First-principles data

DFT-r2SCAN predicts that Sr₃VO₅ (space group P42₁2, No. 90) has a calculated density of 4.71 g/cc, an energy relative to the most stable decomposition products of 36 meV/atom and a cohesive energy per atom of 5.69 eV atom⁻¹. DFT-r2SCAN predicts that CeTh₂C₆ (space group C2/c, No. 15) has a calculated density of 8.04 g/cc, an energy relative to the most stable decomposition products of 0 meV/atom, a cohesive energy per atom of 7.20 eV atom⁻¹ and a D(E_F) of 0.51 per eV per atom. r2SCAN+rVV10 predicts that ZnTeO4 (space group I41md) has a calculated density of 6.42 g/cc, an energy relative to the most stable decomposition products of 55 meV/atom and a cohesive energy per atom of 3.85 eV atom⁻¹. r2SCAN+D4 gives Sb8Te (space group R3) a calculated density of 6.44 g/cc, an energy relative to the most stable decomposition products of 25 meV/atom and a D(E_F) of 0.02 per eV per atom. r2SCAN+rVV10 gives Mo₂Te₃Se (space group Pm, No. 6) a calculated density of 7.18 g/cc, an energy relative to the most stable decomposition products of 28 meV/atom, a cohesive energy per atom of 4.09 eV atom⁻¹ and a D(E_F) of 0.21 per eV per atom. r2SCAN+U+rVV10 gives ZnV₂O₆ (space group C2/c, No. 15) a calculated density of 3.69 g/cc and an energy relative to the most stable decomposition products of 19 meV/atom. As measured, ZnV2O6 (C2) has a density of 4350 kg/m³. DFT-r2SCAN predicts that Ti₂Cu₂GeSi (space group P4/nmm, No. 129) has a calculated density of 6.36 g/cc, an energy relative to the most stable decomposition products of 5 meV/atom, a cohesive energy per atom of 4.81 eV atom⁻¹ and a D(E_F) of 0.32 per eV per atom. r2SCAN+rVV10 predicts that CuBi (space group Pmma) has a calculated density of 10.43 g/cc, an energy relative to the most stable decomposition products of 80 meV/atom, a cohesive energy per atom of 3.24 eV atom⁻¹ and a D(E_F) of 0.29 per eV per atom. DFT-r2SCAN gives BaPd₃O₄ (space group Pm3̄n, No. 223) a calculated density of 8.11 g/cc, an energy relative to the most stable decomposition products of 46 meV/atom and a cohesive energy per atom of 4.37 eV atom⁻¹. DFT-r2SCAN predicts that HfPtGe (space group Pnma, No. 62) has a calculated density of 14.71 g/cc, an energy relative to the most stable decomposition products of 108 meV/atom, a cohesive energy per atom of 6.27 eV atom⁻¹ and a D(E_F) of 0.05 per eV per atom. DFT-r2SCAN gives Mg₇H₁₂F₂ (space group P2₁/c, No. 14) a calculated density of 1.70 g/cc, an energy relative to the most stable decomposition products of 11 meV/atom and a cohesive energy per atom of 2.75 eV atom⁻¹. DFT-r2SCAN gives Ba₃Sr₃Sc₂Ir₂O₁₂ (space group R32, No. 155) a calculated density of 6.91 g/cc, an energy relative to the most stable decomposition products of 32 meV/atom and a cohesive energy per atom of 5.80 eV atom⁻¹.